DFT results

r2SCAN meta-GGA gives Mn₃B (P4₂/n) an enthalpy of formation of -0.2 eV per atom.